Simulation summary

| formula | space group | case | functional | remark | result |
|---|---|---|---|---|---|
| GeSe (amorphous) | - | one Ar atom, most favorable site in one cell, center to nearest glass atom 2.19 Å before insertion, shortest contact after insertion 3.14 Å for Ar–Se, no thermal motion | r²SCAN+rVV10 | a learned potential made the glass; bonds of the glass change | QTAIM charge of Ar -0.05 e; displacement of the most displaced atom of the amorphous host 1.07 Å; distortion energy of the glass matrix 0.34 eV; residual strain energy after gas removal 0.07 eV |
| La2Si2O7 (amorphous) | - | one Ar atom, most favorable site in one cell, center to nearest glass atom 2.22 Å before insertion, shortest contact after insertion 2.84 Å for Ar–O, no thermal motion | r²SCAN+rVV10 | a learned potential made the glass; bonds of the glass change | QTAIM charge of Ar -0.01 e; displacement of the most displaced atom of the amorphous host 1.33 Å; distortion energy of the glass matrix 0.40 eV; residual strain energy after gas removal 0.28 eV |
| orthorhombic ZrSi2 | Cmcm, orthorhombic | argon diffusing interstitially, kick-out ground state Ar_Si, highest-energy saddle point along [100], nearest neighbours of Ar: 3 Zr, 8 Si, Si host atoms displaced from lattice positions | r²SCAN | - | net Bader charge of argon -0.22 e; Ar Bader volume 16.6 Å3 |
| Zr2Al2O7 (amorphous) | - | one Ar atom, at one cell's bottleneck, in a ring of 1 Al, 4 Zr and 5 O atoms, centred 1.73 Å from the nearest atom of the undisturbed glass, closest contact Ar to O 2.38 Å, at the transition state | r²SCAN+rVV10 | a learned potential made the glass; bonds of the glass change; a lower path may be missing | QTAIM charge of Ar -0.03 e; displacement of the most displaced atom of the amorphous host 1.06 Å; distortion energy of the glass matrix 3.11 eV; residual strain energy after gas removal 0.16 eV |
| tetragonal IrO2 | P4_2/mnm, tetragonal | argon diffusing interstitially, at the highest-energy transition state for diffusion along [001], Ar coordinated by 8 O and 4 Ir | r²SCAN | - | net Bader charge of argon 0.04 e; Ar Bader volume 12.6 Å3 |
| amorphous Sc2O3 | - | one Ar atom, at one cell's bottleneck, centred 2.05 Å from the nearest atom of the undisturbed glass, closest contact Ar to O 2.46 Å, at the transition state | r²SCAN+rVV10 | a learned potential made the glass; bonds of the glass change; the gas only turns or shifts at the saddle; a lower path may be missing | QTAIM charge of Ar -0.04 e; displacement of the most displaced atom of the amorphous host 1.01 Å; distortion energy of the glass matrix 2.60 eV |